* (110)-oriented tetragonal Hf2NbGe surface [P4/mmm], 9.8 Å thick film: DFT-PBEsol specific surface energy 1.86 J m⁻²
* Y2Sc3In2N7 [R3m], Hf substituting for Sc (site 3 of 3), 1 in 9: MS-B86bl (remark: doubtful: it includes the strain energy of another functional's geometry) ΔE_sub 0.03 eV